Simulation summary

Crystal & Space group & Method & Remark & Result \\
\hline
ZnPd$_{2}$PtO$_{6}$ & Cmmm, No. 65 & HSE06 + SOC & - & undoped carriers of each sign (300 K) 1.6e+18 per cm³; undoped carriers of each sign (600 K) 1.6e+19 per cm³; undoped carriers of each sign (900 K) 5.8e+19 per cm³ \\
Ba$_{5}$TeSe$_{4}$ & Immm, No. 71 & r2SCAN + SOC & - & undoped carriers of each sign (900 K) 5e+14 per cm³ \\
GeAsSe & C2/m, No. 12 & r2SCAN + SOC & The undoped crystal's own electrons and holes change the coefficient by 10 μV/K or more up to 10¹⁸ per cm³ at 600 K and up to 10¹⁹ at 900 K, and the second set's often at heavier doping and lower temperature too. Those values, of which some even have their sign reversed, hang on the gap, and on giving electrons and holes the same relaxation time. r2SCAN usually makes a gap too narrow. HSE06 gives these bands a gap of 1.06 eV & undoped carriers of each sign (600 K) 2.2e+17 per cm³; undoped carriers of each sign (900 K) 3.7e+18 per cm³ \\
half-Heusler ScPtSb & F-43m, No. 216 & r2SCAN + SOC & The undoped crystal's own electrons and holes change the coefficient by 10 μV/K or more up to 10¹⁸ per cm³ at 600 K and up to 10¹⁹ at 900 K, and the second set's often at heavier doping and lower temperature too. Those values hang on the gap, and on giving electrons and holes the same relaxation time. HSE06 gives these bands a gap of 0.79 eV & undoped carriers of each sign (300 K) 4.1e+14 per cm³; undoped carriers of each sign (600 K) 3.7e+17 per cm³; undoped carriers of each sign (900 K) 4.7e+18 per cm³ \\
GeSe2 & Fdd2 & r2SCAN + SOC & The holes are so heavy that they may hop rather than move in bands, which the calculation assumes & undoped carriers of each sign (900 K) 7.3e+15 per cm³ \\
ZnGaAsS & R3m, No. 160 & HSE06 + SOC & - & undoped carriers of each sign (900 K) 1.8e+14 per cm³ \\
BiSbTe3 & P21/m & HSE06 + SOC & - & undoped carriers of each sign (300 K) 6.1e+16 per cm³; undoped carriers of each sign (600 K) 4.8e+18 per cm³; undoped carriers of each sign (900 K) 2.7e+19 per cm³ \\
Ag$_{2}$HgSnS$_{4}$ & I-42m, No. 121 & r2SCAN + SOC & The undoped crystal's own electrons and holes change the coefficient by 10 μV/K or more up to 10¹⁹ per cm³ at 600 K and up to 10²⁰ at 900 K, and the second set's often at heavier doping and lower temperature too. Those values, of which some even have their sign reversed, hang on the gap, and on giving electrons and holes the same relaxation time. r2SCAN usually makes a gap too narrow. HSE06 gives these bands a gap of 0.96 eV & undoped carriers of each sign (300 K) 1.7e+16 per cm³; undoped carriers of each sign (600 K) 9.6e+17 per cm³; undoped carriers of each sign (900 K) 5.3e+18 per cm³ \\
Nb3TeCl7 & P-3m1 & HSE06 + SOC & The electrons are so heavy that they may hop rather than move in bands, which the calculation assumes & undoped carriers of each sign (900 K) 1.1e+17 per cm³ \\
Y$_{2}$CuInS$_{4}$ & Cmcm, No. 63 & r2SCAN + SOC & The undoped crystal's own electrons and holes change the coefficient by 10 μV/K or more up to 10¹⁸ per cm³ at 900 K, and the second set's often at heavier doping and lower temperature too. Those values hang on the gap, and on giving electrons and holes the same relaxation time. r2SCAN usually makes a gap too narrow. HSE06 gives these bands a gap of 1.35 eV & undoped carriers of each sign (600 K) 1.9e+16 per cm³; undoped carriers of each sign (900 K) 6.1e+17 per cm³ \\
GdFeO3-type BaZrS$_{3}$ & - & r2SCAN + SOC & The undoped crystal's own electrons and holes change the coefficient by 10 μV/K or more up to 10¹⁸ per cm³ at 900 K, and the second set's often at heavier doping and lower temperature too. Those values hang on the gap, and on giving electrons and holes the same relaxation time. r2SCAN usually makes a gap too narrow. HSE06 gives these bands a gap of 1.75 eV & undoped carriers of each sign (900 K) 8e+16 per cm³ \\
Ba$_{2}$GaGeN & P2$_{1}$/m, No. 11 & HSE06 + SOC & - & undoped carriers of each sign (300 K) 1.7e+16 per cm³; undoped carriers of each sign (600 K) 1.8e+18 per cm³; undoped carriers of each sign (900 K) 1.1e+19 per cm³ \\
HgSnSe & P3m1, No. 156 & r2SCAN + SOC & The undoped crystal's own electrons and holes change the coefficient by 10 μV/K or more up to 10²⁰ per cm³ at 300 K, up to 10²¹ at 600 K and up to 10²¹ at 900 K, and the second set's often at heavier doping and lower temperature too. Those values, of which some even have their sign reversed, hang on the overlap, and on giving electrons and holes the same relaxation time. r2SCAN can close a real gap. HSE06 gives these bands no gap & undoped carriers of each sign (300 K) 2.5e+20 per cm³; undoped carriers of each sign (600 K) 3e+20 per cm³; undoped carriers of each sign (900 K) 3.7e+20 per cm³ \\
α-HoSF & - & r2SCAN + SOC & - & undoped carriers of each sign (900 K) 2.1e+15 per cm³ \\
Sc$_{2}$Rh$_{5}$GeB$_{2}$ & P4/mbm, No. 127 & HSE06 + SOC & - & undoped carriers of each sign (300 K) 5e+21 per cm³; undoped carriers of each sign (600 K) 5.1e+21 per cm³; undoped carriers of each sign (900 K) 5.1e+21 per cm³ \\
HfCuSiAs & P4/nmm & r2SCAN + SOC & The undoped crystal's own electrons and holes change the coefficient by 10 μV/K or more up to 10²¹ per cm³ at 300 K, up to 10²¹ at 600 K and up to 10²¹ at 900 K, and the second set's often at heavier doping and lower temperature too. Those values, of which some even have their sign reversed, hang on the overlap, and on giving electrons and holes the same relaxation time. r2SCAN can close a real gap & undoped carriers of each sign (300 K) 7.4e+20 per cm³; undoped carriers of each sign (600 K) 7.9e+20 per cm³; undoped carriers of each sign (900 K) 8.8e+20 per cm³ \\
cubic perovskite CsYbF3 & Pm-3m & HSE06 + SOC & - & undoped carriers of each sign (900 K) 4e+17 per cm³ \\
Rb3As & P63/mmc & HSE06 + SOC & - & undoped carriers of each sign (300 K) 1.2e+16 per cm³; undoped carriers of each sign (600 K) 1.7e+18 per cm³; undoped carriers of each sign (900 K) 1e+19 per cm³ \\
SrCuScSe$_{3}$ & P2$_{1}$/m, No. 11 & r2SCAN + SOC & The undoped crystal's own electrons and holes change the coefficient by 10 μV/K or more up to 10¹⁸ per cm³ at 600 K and up to 10¹⁹ at 900 K, and the second set's often at heavier doping and lower temperature too. Those values, of which some even have their sign reversed, hang on the gap, and on giving electrons and holes the same relaxation time. r2SCAN usually makes a gap too narrow. HSE06 gives these bands a gap of 1.27 eV & undoped carriers of each sign (300 K) 2.6e+14 per cm³; undoped carriers of each sign (600 K) 3e+17 per cm³; undoped carriers of each sign (900 K) 3.9e+18 per cm³ \\
Nb$_{2}$NiSe$_{2}$S$_{4}$ & C2/m, No. 12 & HSE06 + SOC & - & undoped carriers of each sign (300 K) 6.4e+20 per cm³; undoped carriers of each sign (600 K) 6.6e+20 per cm³; undoped carriers of each sign (900 K) 6.8e+20 per cm³ \\
K$_{5}$CuSb$_{2}$ & R-3m, No. 166 & HSE06 + SOC & - & undoped carriers of each sign (900 K) 1.3e+16 per cm³ \\
HT-TiPtGe & Pnma & r2SCAN + SOC & The undoped crystal's own electrons and holes change the coefficient by 10 μV/K or more up to 10²⁰ per cm³ at 300 K, up to 10²¹ at 600 K and up to 10²¹ at 900 K, and the second set's often at heavier doping and lower temperature too. Those values hang on the overlap, and on giving electrons and holes the same relaxation time. HSE06 gives these bands no gap & undoped carriers of each sign (300 K) 1.2e+20 per cm³; undoped carriers of each sign (600 K) 3.1e+20 per cm³; undoped carriers of each sign (900 K) 6.4e+20 per cm³ \\
CuSi$_{2}$P$_{3}$ & Imm2, No. 44 & HSE06 + SOC & - & undoped carriers of each sign (300 K) 1.1e+17 per cm³; undoped carriers of each sign (600 K) 4.1e+18 per cm³; undoped carriers of each sign (900 K) 1.8e+19 per cm³ \\
CsAu$_{3}$Se$_{2}$ & P-3m1, No. 164 & r2SCAN + SOC & - & undoped carriers of each sign (900 K) 1.1e+15 per cm³ \\